Computed values

crystal; symmetry; case; functional; remark; result
Ca2AgInSe4; I-42m; -; N12; -; cell volume per atom 31 Å^3/atom
VMn5Ga4; P4/mmm, No. 123; -; PET-OMat-S (machine-learned potential); -; lowest zone-centre optic mode frequency (negative when imaginary) 61.42 1/cm
Sn7Ge2Si5; Imm2; Bi substituting for Sn (site 6 of 7), 1 in 14; HSE06 hybrid DFT; -; N(E) within ~0.4 eV of E_F 0.175 states/eV per atom
SrMgAu2Ge2(11-20) surface; P-3m1, No. 164; 6.6 Å slab; DFT-LDA; -; N(E) within ~0.2 eV of E_F 0.507 states/eV per atom
Nb6PtAg; Pm-3, No. 200; copper incorporated on the platinum sublattice, 1 out of 4; DFT (PBEsol); -; N(E) within ~0.4 eV of E_F 1.045 states/eV per atom
Zr2BiO2(101) surface; I4/mmm, No. 139; 7.1 Å slab; DFT (PBEsol); -; work function Φ 2.7 eV
Ti5Al2C3; R-3m; Cr substituting for Al, 1 in 8; HSE06 hybrid DFT; -; ΔE_sub 1.8 eV
In2TaNbN4; P-6m2, No. 187; carbon incorporated on the nitrogen sublattice (next to 3 In and 3 Nb), 6.25% C substitution; r2SCAN meta-GGA; -; "length of lattice vector a 3.107 Å; c-axis lattice parameter 11.11 Å; ⟨d⟩ from the doped site to its 6 NNs 2.248 Å; relative variation of the volume per atom 0.600 %"
In3Al2BAs6; Cm; -; HSE06 hybrid DFT; -; average distance from In to its 4 nearest neighbors 2.601 Å
V3MoB4; Pm, No. 6; -; DFT (PBEsol); -; cell volume per atom 9 Å^3/atom
ScMnAsO; P4/nmm; neutral Sc interstitial, 32-atom cell; DFT-LDA; doubtful; M_tot per cell 13.71 μB
MoRh4; C2/m, No. 12; tungsten incorporated on the molybdenum sublattice, 1 out of 6; DFT (PBEsol); -; ΔE_sub -0.1 eV